{"compound": "Mo(110) with one threefold-site O atom per two top-layer Mo atoms (2×1 periodicity)", "system": "C atom (bonded to 2 H and 2 C; one of 2 alike) of intact adsorbed butanal, coverage 0.89 per nm²", "method": "RPBE ΔSCF on r2SCAN+rVV10 geometries", "remark": "not checked against measurements", "core-level C 1s binding-energy shift (relative to C bonded to 2 H and 2 C in gaseous butanal, a mean over 2 such atoms, after adding the adsorbate-free surface's work function) [eV]": -1.60}
{"compound": "bare Al(111)", "system": "ordered monolayer of the carboxylic acid C13H10O2 (R-COOH → RCOO* + ½ H2, R = biphenyl-4-yl), 3.63 molecules per nm², 1 per cell", "method": "rev-vdW-DF2", "remark": "this kind of calculation missed its lab check; such tilts were far too large", "tilt of the tails from the surface normal [degrees]": 40}
{"compound": "amorphous In-Ga mixed oxide with a molar In-to-Ga ratio of 1:1", "system": "In atom (with a share of the trapped electrons; neighbours O at 2.10, 2.13, 2.15 and 2.18 Å; nearest metal In at 2.93 Å; 1.54 Å from the defect) at an O vacancy with one H 3.7 Å away (charge -1; as H on metal; the missing O was bonded to 1 In and 2 Ga; the metals nearest to the vacant site are In at 1.5 Å, In at 2.0 Å, In at 2.4 Å, In at 3.3 Å and Ga at 3.3 Å)", "method": "r2SCAN meta-GGA", "remark": "not checked against measurements; a learned potential made the glass; it may ionize in a larger cell; metals trap two of the electrons, and in HSE06 such forms are almost never as stable as charge +1; without the cell's charged background, about 0.2 eV higher per unit of positive charge; with the core hole its sign may differ", "initial-state In 1s binding-energy shift (relative to its element's mean in the defect-free film) [eV]": 0.07, "initial-state In 1s binding-energy shift (relative to the same atom without the defect) [eV]": 0.28}
{"compound": "HfZrO4", "space_group": "Pc", "system": "W on Hf's site next to interstitial H, polar orthorhombic phase, Hf and Zr in alternate (001) planes, charge 0, C1 symmetry", "method": "RPBE at r2SCAN's lattice", "bond length H-W (at the defect) [Å]": 1.677}
{"compound": "Pd(111) covered with a layer of atomic F", "system": "10.1 F atoms/nm²", "method": "rev-vdW-DF2", "remark": "this method missed its lab check on pure metals; metastable, as a structure with a displaced host atom lies lower", "mean adsorption energy per F atom (F taken from gaseous HF minus ½ H2, negative if exothermic) [eV]": 0.76}
{"compound": "TiO2 in its bulk form", "space_group": "I41/amd", "system": "etch reaction TiO2(s) + 4 CH3COOH(g) → Ti(CH3COO)4(g) + 2 H2O(g)", "method": "HSE06-D3(BJ)//r2SCAN+rVV10", "remark": "only r2SCAN+rVV10 has a lab check's verdict; the last uptake includes an O atom's return to its site", "overall reaction energy per atom removed [eV]": 0.92}
{"compound": "one K atom on free-standing monolayer 1H-MoS2 with two S vacancies, one in each face and as close as they can be", "system": "where it lands", "method": "r2SCAN+rVV10", "shortest K-S distance [Å]": 3.48}
{"compound": "hydroxylated α-Al2O3(0001) slab bearing 15.3 bridging OH per square nanometer of surface", "system": "loss peak (mostly the antisymmetric deformation of CH3 bonded to N) in the infrared difference spectrum (after less before, reacting groups only, field normal to the surface, 20 cm-1 line width) of the step O-H* + O-SiMe2(NMe2)* → (O)2SiMe2* + HNMe2 (earlier: SiMe2(NMe2)2 binds at O-H and loses NMe2 as HNMe2), 1.4 nm² cell", "method": "r2SCAN+rVV10", "remark": "not checked against measurements; the product may have lower forms", "infrared intensity lost (per cell, as that of one line of the same height) [km/mol]": 7.4}
{"compound": "zinc-doped wurtzite BeO (16.7% of cation sites)", "system": "stress-free, one quasi-random Be40Zn8O48 cell, uniform polarization reversal through the layered hexagonal structure", "method": "DFT-LDA", "remark": "the same calculation in r2SCAN+rVV10 missed its lab check; real films switch at far lower fields", "intrinsic coercive field from the path's steepest slope (forward) [MV/cm]": 44.8, "intrinsic coercive field from the path's steepest slope (backward) [MV/cm]": 45.4}
{"compound": "reaction C2* → 2 C* on Al/Cu-terminated θ-CuAl2(101)", "method": "harmonic transition-state theory on rev-vdW-DF2", "remark": "this method missed its lab check on barriers; the surface itself rearranges", "log10 of the forward rate constant in s⁻¹ (200 °C)": -3.0, "log10 of the forward rate constant in s⁻¹ (300 °C)": -0.2, "log10 of the forward rate constant in s⁻¹ (400 °C)": 1.7, "log10 of the backward rate constant in s⁻¹ (300 °C, per site at unit coverages)": 1.6}
{"compound": "low quartz (SiO2)", "system": "Hf_Si–Hf_Si pair, charge +1, spin 1/2, about C1 symmetry, nucleus: Hf with 4 O at 1.90 to 2.08 Å, part of the defect, 2.08 Å from the atom with the most spin", "method": "PBEsol on HSE06 geometries", "remark": "the isotropic part lacks core polarization", "isotropic ¹⁷⁷Hf hyperfine coupling a [MHz]": -20.5, "axial ¹⁷⁷Hf hyperfine coupling b (A∥ = a + 2b) [MHz]": 4.24}
{"compound": "GaAs", "system": "Ga_As–H_i pair, charge 0, spin 1/2, about Cs symmetry, nucleus: H with 2 Ga at 1.66 to 1.69 Å, part of the defect, 1.69 Å from the atom with the most spin", "method": "PBEsol on HSE06 geometries", "isotropic ¹H hyperfine coupling a [MHz]": -3.82, "axial ¹H hyperfine coupling b (A∥ = a + 2b) [MHz]": 2.78, "net spin on the atom (in its Voronoi cell) [electrons]": 0.037}
{"compound": "AlN", "system": "Si_Al–Zr_Al pair, charge 0, spin 1, about C1 symmetry, nucleus: Al with 4 N at 1.89 to 1.94 Å, 2.8 Å from the atom with the most spin", "method": "PBEsol on HSE06 geometries", "quadrupole coupling eQVzz/h of ²⁷Al [MHz]": 3.80, "net spin on the atom (in its Voronoi cell) [electrons]": 0.122}
{"compound": "a-InGaZnO4 surface at a coverage of 6.9 OH/nm²", "system": "band of the Ga-O stretch of O bonded to Ga and W (one mode per cell) at the reacting site after the step O-H* + WF6 → O-WF5* + HF, 1.2 nm² cell", "method": "r2SCAN+rVV10", "remark": "such values missed their lab check in r2SCAN+rVV10; one small patch, and a learned potential made the glass; the product may have lower forms; less sure, as it couples to atoms that were held", "harmonic wavenumber [cm-1]": 457}
{"compound": "GaMe3 adsorbed on TiN(111), with a full layer of F in the places of the next N", "system": "coverage 1.08 per nm², intact", "method": "r2SCAN+rVV10", "remark": "not checked against measurements; an idealized termination", "adsorption energy (negative if bound) [eV]": -0.48}
{"compound": "amorphous In-Ga mixed oxide with a molar In-to-Ga ratio of 2:1", "system": "Ga atom (bonded to 5 O at 1.83 to 2.09 Å), defect-free, quenched sample 4", "method": "r2SCAN meta-GGA", "remark": "such values missed their lab check; a learned potential made the glass", "quadrupole coupling C_Q of ⁷¹Ga [MHz]": 12.8, "field-gradient asymmetry η": 0.74}